Calculated properties

TM gives Be substituting for Pt in half-Heusler TiPtGe [F-43m] (1 in 8) (remark: doubtful: it includes the strain energy of another functional's geometry) a ΔE_sub of 3.21 eV. DFT-PBEsol gives Br substituting for Cl (2-fold site) in H8CdCuO4Cl4 [P-1] (1 in 12) (remark: doubtful) a ΔE_sub of 0.30 eV. DFT-r2SCAN predicts that P(N) in trigonal ZrScN [P3m1, No. 156] (1 in 9) has a ΔE_sub of 1.74 eV. vdW-DF3-opt2 gives Ge(Si) in chalcopyrite cadmium silicon phosphide (1 in 8) (remark: doubtful: it includes the strain energy of another functional's geometry) a ΔE_sub of 0.49 eV. DFT-r2SCAN predicts that Zr(Ti) in tetragonal ZnPd2Ti [I4/mmm, No. 139] (1 in 8) has a ΔE_sub of -0.12 eV. AM05 gives Cu(Zn) (site 2 of 2) in tetragonal BiZn3Pd12 [P4/mmm, No. 123] (1 in 6) (remark: doubtful: it includes the strain energy of another functional's geometry) a ΔE_sub of 1.14 eV. r²SCAN+D3(BJ)-ATM gives Li(Ga) in rhombohedral GaCu3Sc2 [R-3m, No. 166] (1 in 4) a ΔE_sub of 1.61 eV. r²SCAN+SOC predicts that Ir(Al) (site 3 of 3) in hexagonal Al5W [P6322, No. 182] (1 in 30) (remark: doubtful: it includes the strain energy of another functional's geometry) has a ΔE_sub of -0.81 eV. r²SCAN+D3(BJ)-ATM gives Bi(Sn) in tetragonal SnSc6MgN8 [P-42m, No. 111] (1 in 4) (remark: doubtful: it includes the strain energy of another functional's geometry) a ΔE_sub of 2.48 eV. DFT-r2SCAN predicts that S substituting for Cl in Cu2Te2O5Cl2 [P-4] (1 in 8) (remark: not the ground state) has a ΔE_sub of 2.46 eV. PET-MAD-S 1.6 (machine-learned potential) gives Ge(C) in hexagonal AuNb2C [P63/mmc, No. 194] (1 in 8) a ΔE_sub of 3.57 eV. DFT-PBEsol predicts that Au(Pd) in tetragonal Ni2PtPdGe2 [P4mm, No. 99] (1 in 4) has a ΔE_sub of 1.42 eV.